We ran RPBE on Re lattice diffusion in face-centred cubic Rh (remark: the same calculation in r2SCAN missed its lab check; not relaxed in its magnetic state) and found that its energy of the pair of substitutional Re and a vacancy on Rh sites above the most stable state of Re there is 1.65 eV.